Simulation summary

Compound & System & Method & Remark & Bader charge of the attacked Zn [e] & Bader charge of the leaving O [e] \\
\hline
glassy Zn2SiO4 & reaction Zn-O + HF → Zn-F + H-O of one molecule with one Zn-O bond, at one 2.01 Å bond picked for a low transition state, with the attacked Zn bonded to 4 O, and the leaving O to 1 Si and 3 Zn at angles of 106°, 112° and 113° to the bond, before the molecule comes & r²SCAN+rVV10 & a learned potential made the glass & 1.37 & -1.44 \\